r²SCAN+U run on Ba2YWO6 [C2/m] finished: mean Bader basin volume (Ba) = 22.8 Å³, mean Bader basin volume (Y) = 11.8 Å³, mean Bader basin volume (W) = 9.5 Å³, mean Bader basin volume (O) = 13.8 Å³
DFT (r2SCAN) run on Y₄GaSe₂S [P2/m] finished: mean Bader basin volume (Y) = 16.2 Å³, mean Bader basin volume (Ga) = 33.2 Å³, mean Bader basin volume (Se) = 32.2 Å³, mean Bader basin volume (S) = 28.7 Å³
r²SCAN+U+rVV10 run on Ag5MnCl8 [I-4] finished: mean Bader basin volume (Ag) = 18.8 Å³, mean Bader basin volume (Mn) = 12.7 Å³, mean Bader basin volume (Cl) = 25.0 Å³
DFT (r2SCAN) run on Mg₃Sc₄S₈ [C2/m] finished: mean Bader basin volume (Mg) = 5.6 Å³, mean Bader basin volume (Sc) = 10.4 Å³, mean Bader basin volume (S) = 27.9 Å³
DFT (r2SCAN) run on NbGaSi [Cmcm] finished: mean Bader basin volume (Nb) = 14.6 Å³, mean Bader basin volume (Ga) = 15.5 Å³, mean Bader basin volume (Si) = 16.0 Å³
DFT (r2SCAN) run on Mn₂ZrS₄ [P4₁22] finished: mean Bader basin volume (Mn) = 12.7 Å³, mean Bader basin volume (Zr) = 12.5 Å³, mean Bader basin volume (S) = 27.1 Å³
DFT (r2SCAN) run on CePtAl5 [P4/mmm] finished: mean Bader basin volume (Ce) = 20.6 Å³, mean Bader basin volume (Pt) = 39.9 Å³, mean Bader basin volume (Al) = 14.1 Å³
DFT (r2SCAN) run on YPd3Ga2 [P6/mmm] finished: mean Bader basin volume (Y) = 16.6 Å³, mean Bader basin volume (Pd) = 20.0 Å³, mean Bader basin volume (Ga) = 14.1 Å³